DFT results

r2SCAN meta-GGA gives monoclinic MoO2 a crystallographic angle β of 120.21 deg.